{"formula": "SbH4I", "sg": "P4/nmm", "xc": "LAK", "calculated electronic band gap [eV]": 3.6}
{"formula": "Co2Hf3Ge4", "sg": "C2/m", "case": "(010) surface, 7.9 Å film", "xc": "HSE06", "calculated electronic band gap [eV]": 0.0}
{"formula": "BaIrAs2", "case": "(001) film, about 11 Å thick (on the ordered crystal's own axes), with Ni for the outermost Ir", "xc": "HISS", "calculated electronic band gap [eV]": 0.0}
{"formula": "Ca4SnP(101) surface", "sg": "P4/mmm", "case": "8.2 Å thick layer", "xc": "HSE06", "calculated electronic band gap [eV]": 0.0}
{"formula": "CaMgGe(100) surface", "sg": "Pnma", "case": "18.5 Å thick layer", "xc": "HSE06", "calculated electronic band gap [eV]": 0.4}
{"formula": "Ta2W", "case": "(001)-oriented film, approximately 10 Å thick", "xc": "vdW-DF3-opt2", "calculated electronic band gap [eV]": 0.0}
{"formula": "MgZn2P2", "sg": "P-3m1", "case": "(11-20) surface, 3.9 Å film", "xc": "HISS", "calculated electronic band gap [eV]": 2.5}
{"formula": "YHOSe", "sg": "P21/m", "case": "(010) surface, 9.9 Å film", "xc": "HISS", "calculated electronic band gap [eV]": 3.9}
{"formula": "BeCdSe2(110) surface", "sg": "I-42d", "case": "4.0 Å thick layer", "xc": "HSEsol", "calculated electronic band gap [eV]": 3.6}
{"formula": "Ba8CaSe3Te6", "sg": "P31m", "xc": "r²SCAN+D4", "calculated electronic band gap [eV]": 2.0}
{"formula": "ordered Mg0.8Zn0.2Ag", "case": "(110)-oriented film, thickness ≈ 9 Å, Cd substituted for the outermost Mg", "xc": "HSE12s", "calculated electronic band gap [eV]": 0.0}
{"formula": "ordered In0.5Ga0.5AlO3(001) surface", "sg": "C2/c", "case": "7.8 Å thick layer", "xc": "r²SCAN+D3(BJ)", "calculated electronic band gap [eV]": 1.9}